Computed values

| Compound | Symmetry | experiment | Theory | Formation energy per atom [eV per atom] |
|---|---|---|---|---|
| Sb2O5 | C2/c | formation enthalpy = -1.439 eV/atom (298 K) | revPBE+D3 | -1.21 |